First-principles data

crystal, symmetry, case, theory, remark, calculated E_gap [eV]
Hg2Sn2Se3Te, "R3m, #160", -, HSE06, -, 0.00
Ti6Si2BC, "C2/m, #12", +2% biaxial strain in the (001) plane, GGA-PBEsol, -, 0.00
Sc-Ag-Mg-Al compound Sc4Ag2MgAl, "R-3m, #166", +2.25% uniaxial strain along [11-20], GGA-PBEsol, -, 0.00
tantalum tungsten nitride (TaWN2), "Imm2, #44", -, HSE06, -, 0.00
cesium rubidium mercury antimonide (Cs2Rb2HgSb2), "R-3m, #166", +1% biaxial strain in the (0001) plane, HSE06, -, 1.24
Cr-Al compound CrAl, "Fd-3m, #227", +1.5% biaxial strain in the (110) plane, HSE06, -, 0.62
Al4InPSb4, "R3m, #160", on the lattice of GaAl4PSb4, r²SCAN, doubtful: the gap is so narrow that the bands may be crossed or inverted, 0.12
Pb3HgZn3S7, R3m, on the lattice of Cd3HgZn3S7, OFR2, -, 0.86
MoS2, P-6m2, -, HSE06+D3, -, 1.67
BaAgSi6, P4/mmm, -, SOGGA11, -, 0.00
titanium tin nitride (Ti2SnN), "P63/mmc, #194", -, SCAN, -, 0.00
Pb4S2SeTe, "R3m, #160", R3m order with 20% unlike pairs, GGA-PBEsol, -, 0.31
V2Cr2Al5, Immm, -1% biaxial strain in the (001) plane, PBEsol+DMFT, -, 0.00
Al2BN2P, "P3m1, #156", -, r²SCAN, -, 0.00
zirconium titanium tantalum silicide (Zr3TiTa6Si8), "P1, #1", -, GGA-PBEsol, -, 0.00
Sn2Be2P3Sb, "C2, #5", on the lattice of Be2Sn2P3As, QSGW, -, 0.91